First-principles data

PBEsol run on ScTi2Al4 (I4/mmm), neutral Sc interstitial, 28-atom cell finished: electronic density of states near the Fermi level (within about 0.4 eV) = 0.809 states/eV per atom